PBEsol run on Sr3 Tl1 (space group P4/mmm) finished: elastic constant C33 = 24.65 GPa, elastic constant C44 = 13.54 GPa, aggregate compressional wave velocity VP = 2.728 km s⁻¹
HSE06 run on Al2 C2 Cr1 Ta3 (space group P3m1) finished: elastic constant C33 = 326.6 GPa, elastic constant C44 = 166.9 GPa, Poisson's ratio (Hill) = 0.240, aggregate compressional wave velocity VP = 6.028 km s⁻¹, vt (polycrystal) = 3.525 km s⁻¹, Debye characteristic temperature from elastic data = 490.0 K
r²SCAN+D3(BJ) run on Nb1 Pt4 Se8 Te2 (space group P3m1) finished: elastic constant C33 = 25.77 GPa, elastic constant C44 = 19.52 GPa, Poisson's ratio (Hill) = 0.241
PBEsol run on Cd3 Rh2 (space group P-3m1) finished: elastic constant C33 = 240.2 GPa, elastic constant C44 = 33.37 GPa, Poisson's ratio (Hill) = 0.352, aggregate compressional wave velocity VP = 4.179 km s⁻¹, vt (polycrystal) = 1.998 km s⁻¹, Debye characteristic temperature from elastic data = 252.8 K
r2SCAN run on C2 Ca1 Co1 Ni1 (space group I-4m2) finished: elastic constant C33 = 207.1 GPa, elastic constant C44 = 21.10 GPa, Poisson's ratio (Hill) = 0.341, aggregate compressional wave velocity VP = 6.261 km s⁻¹, vt (polycrystal) = 3.076 km s⁻¹, Debye characteristic temperature from elastic data = 455.9 K
rev-vdW-DF2 run on Cl3 Ge1 H4 N1 (space group R3), lattice fixed to that of H4SnNCl3 finished: elastic constant C33 = 5.96 GPa, elastic constant C44 = 5.08 GPa, Poisson's ratio (Hill) = 0.204, aggregate compressional wave velocity VP = 2.394 km s⁻¹, vt (polycrystal) = 1.460 km s⁻¹, Debye characteristic temperature from elastic data = 180.3 K
rVV10 run on Hf1 Se3 Ta1 Te1 (space group P3m1) finished: elastic constant C33 = 47.93 GPa, elastic constant C44 = 13.23 GPa, Poisson's ratio (Hill) = 0.236
AM05 run on lead metastannate (PbSnO3) (space group R-3), lattice fixed to that of CaSnO3 finished: elastic constant C33 = 24.14 GPa, elastic constant C44 = 36.58 GPa, Poisson's ratio (Hill) = 0.338, aggregate compressional wave velocity VP = 3.281 km s⁻¹, vt (polycrystal) = 1.623 km s⁻¹, Debye characteristic temperature from elastic data = 226.8 K
optB88-vdW run on tetradymite-type Bi2SeTe2 (space group R-3m) finished: elastic constant C33 = 33.42 GPa, elastic constant C44 = 17.77 GPa, Poisson's ratio (Hill) = 0.252
HSE06 run on C1 In1 Ti1 V1 (space group P63mc) finished: elastic constant C33 = 285.5 GPa, elastic constant C44 = 103.2 GPa, Poisson's ratio (Hill) = 0.197, aggregate compressional wave velocity VP = 6.666 km s⁻¹, vt (polycrystal) = 4.094 km s⁻¹, Debye characteristic temperature from elastic data = 558.8 K
r2SCAN run on Ga2 Ir2 Pb1 (space group P63/mmc) finished: elastic constant C33 = 204.4 GPa, elastic constant C44 = 64.61 GPa, Poisson's ratio (Hill) = 0.370, aggregate compressional wave velocity VP = 3.729 km s⁻¹, vt (polycrystal) = 1.696 km s⁻¹, Debye characteristic temperature from elastic data = 214.7 K
r2SCAN run on Bi1 Ca1 Cs1 (space group P4/nmm), at 3 gigapascals finished: elastic constant C33 = 45.16 GPa, elastic constant C44 = 2.05 GPa, Poisson's ratio (Hill) = 0.388, aggregate compressional wave velocity VP = 2.727 km s⁻¹, vt (polycrystal) = 1.165 km s⁻¹, Debye characteristic temperature from elastic data = 114.6 K